Computed values

Q: What does r2SCAN+rVV10 give for the (11-20) surface of ordered CdSe0.25S0.75 (space group R3m, no. 160) (terminated by Cd4SeS3 over Cd4SeS3)?
A: The average surface stress (f_xx + f_yy)/2 (positive in tension) is 0.2 N/m.

Q: What does r2SCAN give for the (010) surface of ordered Sr0.5Ca0.5SnO3 (space group Pmn21, no. 31) (terminated by 2 O over SrO)?
A: The O surface-atom displacement along the outward normal, referenced to the slab center is -0.21 Å.

Task: estimate the r2SCAN with HSE06 band edges result for Mg substituting for La (MgLa) in Ba2LaTaO6 (space group P21/c, no. 14) (at the chemical potential limit most favorable to the defect).
Answer: defect formation energy at the valence band maximum (q = +2) 0.40 eV, defect formation energy at the valence band maximum (q = 0) 1.81 eV and defect formation energy at the valence band maximum (q = -1) 2.79 eV

Q: What does HSE06 give for the H interstitial (H_i) in sulvanite (Cu3VS4)?
A: The (+1/0) donor level above the valence band is 0.45 eV and the donor ionization energy (+1/0) is 1.58 eV.

Task: estimate the HSE06 result for the (101) surface of chalcopyrite CuAlSe2 (terminated by Cu over Se and Cu, from the bulk band edges).
Answer: VBM depth below vacuum 5.8 eV

Q: What does r2SCAN+rVV10 give for Fe2TaTe3 (space group P21/m)?
A: The magnetic moment is 0.8 Bohr magnetons per atom.

Task: estimate the r2SCAN result for the (112) surface of LaZn2GaAl (space group Imm2) (ending in Ga over LaZnAl).
Answer: WF 4.0 eV

Task: estimate the HSE06 result for the (0001) surface of ordered CrSe0.5S1.5 (space group P3m1, no. 156) (terminated by S over Cr, S and Se, from the bulk band edges).
Answer: VBM depth below vacuum 6.4 eV

Q: What does r2SCAN give for the (110) surface of beta-Fe2O(PO4) (space group I41/amd, no. 141) (terminated by half a plane of Fe2O4 over OP, Fe2O4 and OP, pattern: 1 of 2 that end so)?
A: The surface energy is 1.3 J/m2.

Q: What does r2SCAN give for interstitial S diffusion in zinc-blende BN (space group F-43m, no. 216) (neutral)?
A: The energy barrier for three-dimensional migration is 4.78 eV.

Task: estimate the r2SCAN with HSE06 band edges result for vanadium substituting for Mg in CaMgP2O7 (space group P-1, no. 2) (at the chemical potential limit most favorable to the defect) (remark: further charges may be stable).
Answer: formation energy with the Fermi level at midgap 0.35 eV

Q: What does r2SCAN give for the (10-1) surface of Na3ScF6 (space group P21/c, no. 14) (terminated by F over F)?
A: The computed surface bandgap E_g is 7.08 eV.